Computed values

Compound; Symmetry; Case; Method; Remark; Result
monoclinic ZrO2; P21/c; Ag on Zr's site, charge 0, spin 1/2, about C1 symmetry, nucleus: O with 3 Zr at 2.08 to 2.18 Å, 2.7 Å from the atom with the most spin; r2SCAN on HSE06 geometries; a lower, rearranged state exists; "quadrupole coupling eQVzz/h of ¹⁷O 0.93 MHz; net spin on the atom (in its Voronoi cell) 0.029 electrons"
GaP (space group F-43m) doped with Cd to 1.5×10²¹ cm⁻³ (6.25% substitution of Ga); -; periodic array of neutral dopants, at the undoped r2SCAN lattice, no spin-orbit coupling; HSE06 on r2SCAN geometries; this method missed its lab check; "calculated change in the band gap (undoped host with as many holes in jellium) 0.012 eV; optical effective mass (undoped host with as many holes in jellium) 0.475 m_e; unscreened plasma energy (undoped host with as many holes in jellium) 2.12 eV"
aqueous reaction of water with the SiO2 model cluster Si(OH)3-OSi(OSiH3)3 that breaks the Si–O bond; -; 3 further explicit waters, in pure water, associative path; LC-ωPBE-D3(BJ)/SMD//B3LYP-D4; "this method missed its lab check; in ωB97M-V/SMD it lies below a neighboring minimum, so is no barrier from that side"; "Gibbs energy of the first transition state relative to the separated reactants (Si-O forms, 25 °C) 53.1 kJ/mol; Gibbs energy of the second transition state relative to the separated reactants (H transfer, 25 °C) 72.5 kJ/mol; Gibbs energy of the fourth transition state relative to the separated reactants (Si-O breaks, 25 °C) 76.5 kJ/mol"
atomic P on the Si-terminated hexagonal MoSi2(10-11) surface; -; 1.4 P atoms/nm², most stable site; rev-vdW-DF2; -; "largest displacement of a host atom 0.15 Å; strain energy of the host lattice 0.21 eV"
GaN with dual cation substitution by Ca (8.33%) and Zr (8.33%) in the layered-hexagonal (h-BN-type) phase, layers held planar; -; clamped to the wurtzite phase's (0001) plane at 0% biaxial strain, one quasi-random Ga40Ca4Zr4N48 cell; r2SCAN+rVV10; -; "volume per cation site 23.15 Å³; c/a ratio 1.535; mean in-plane stress (positive if tensile) -17.1 GPa"
Ga(C2H5)3 adsorbed on a bare Pd(111) slab; -; coverage 0.95 per nm², intact; r2SCAN+rVV10; at best metastable, as a reacted form is lower in r2SCAN+rVV10; "net Bader charge on the adsorbate -0.03 e; work function change on adsorption -0.52 eV"
bare GaAs(110); -; "C atom (in C2H6N; bonded to 3 H and N; one of 2 alike) of the adsorbed product of the step Ti(NMe2)4 → Ti(NMe2)3* + NMe2*, coverage 0.74 per nm²"; HSE06 ΔSCF on r2SCAN+rVV10 geometries; "its lab check passed, but had no case like this; the product may have lower forms"; core-level C 1s binding energy (from the vacuum level of the adsorbate-free surface, calibrated to one measured line) 290.00 eV
cubic W; Im-3m; solute Ir atoms; RPBE on r2SCAN geometries; the same calculation in r2SCAN missed its lab check on differences between solutes; equilibrium activation energy of diffusion by vacancies, from its most stable site 4.15 eV
gas-phase DI channel e⁻ + TaCl4(NH2) → 2e⁻ + TaCl3(NH2)⁺ + Cl; -; -; CCSD(T)//ωB97X-D3(BJ); not checked against measurements; thermochemical threshold energy at 0 K 10.64 eV
AlN; -; S(N), net spin 0 μB at charge +1 and 1 μB at charge 0; DD-r2SCAN; -; "mass-weighted displacement ΔQ between the charge states (+1/0) 1.88 amu^½ Å; largest displacement of an atom between the charge states (+1/0) 0.21 Å"
C substituting for O, with F added, near the a-HfO2/a-InGaZnO4 interface; -; 0.9 Å into the amorphous InGaZnO4 from interface 1; r²SCAN; "one site in one model; one charge is only metastable; includes a wider rearrangement of the stack; the same calculation in HSE06 missed its lab check"; "transition level above valence band of amorphous InGaZnO4 (+1/0) 3.52 eV; transition level above valence band of amorphous InGaZnO4 (+1/-1) 3.03 eV; transition level above valence band of amorphous InGaZnO4 (0/-1) 2.54 eV"
monoclinic Ga2O3; -; Al(Ga)-Li(Ga) pair, charge -1, spin 1/2, on the Ga site with 4 O at a mean 1.84 Å and the Ga site with 6 O at a mean 2.00 Å, about C1 symmetry, nucleus: Ga with 6 O at 1.92 to 2.09 Å, 2.01 Å from the atom with the most spin; HSE; the isotropic part lacks core polarization; "isotropic ⁶⁹Ga hyperfine coupling a -67.8 MHz; axial ⁶⁹Ga hyperfine coupling b (A∥ = a + 2b) -0.91 MHz"
gallium zinc oxide (amorphous, 2 Ga per 1 Zn); -; "O atom (bonded to 2 Ga and 2 Zn; 2.43 Å from the defect) at an O vacancy with one H 2.5 Å away (charge -1; as H on metal; the missing O was bonded to 2 Ga and 2 Zn; the metals nearest to the vacant site are Zn at 1.6 Å, Ga at 2.1 Å, Ga at 2.2 Å, Zn at 2.4 Å and Ga at 3.6 Å)"; r²SCAN; "not checked against measurements; a learned potential made the glass; metals trap two of the electrons; without the cell's charged background, about 0.2 eV higher per unit of positive charge; with the core hole its sign may differ"; "initial-state O 1s binding-energy shift (relative to its element's mean in the defect-free film) -0.31 eV; initial-state O 1s binding-energy shift (relative to the same atom without the defect) 0.27 eV"
perovskite BaTiO3 with 1 Mg for Ti and 1 W for Ti in 8 formula units; -; lowest arrangement found, stress-free, space group Cm, pseudocubic axes a ≤ b ≤ c, single domain at 0 K and fixed strain; DFT-LDA; "the same calculation in r2SCAN+rVV10 missed its lab check; the cell is polar, so this may be a frozen ferroelectric's response"; "lowest principal static permittivity 57.2; middle principal static permittivity 116; highest principal static permittivity 127"
short-circuited MoSi2(110)/wurtzite Al0.86B0.14N(0001)/MoSi2(110) capacitor; -; 8 cation planes thick, ordered alloy with zigzag chains of the rarer cation, tetragonal MoSi2 strained to fit the film, abrupt single-domain model; RPBE on r2SCAN+rVV10 geometries; "not checked against measurements; an electrode reconstructed"; out-of-plane electric field in the film (negative if it opposes the polarization) -1.9 MV/cm
PtSi; Pnma; MnP-type structure, axes b < a < c, in shear on (010) along [001], other stresses relaxed; GGA-PBEsol; "the same calculation in r2SCAN missed its lab check; in r2SCAN the structure is unstable, or nearly so, even before it's strained; earlier instabilities weren't tested"; ideal shear strength (first peak of the true stress) 10.6 GPa